Crystal, Space group, Method, Result
Ti12In3Al, P4/mmm, r2SCAN, worst-axis ρ0λ 29.6 ×10⁻¹⁶ Ω m²; transport spin polarization 6 %
MnAuAl, P63/mmc, r2SCAN, worst-axis ρ0λ 27.3 ×10⁻¹⁶ Ω m²
La3Pt2Au3, Cmcm, r2SCAN, worst-axis ρ0λ 54.8 ×10⁻¹⁶ Ω m²
BaPdP2, Cmcm, r2SCAN, worst-axis ρ0λ 61.3 ×10⁻¹⁶ Ω m²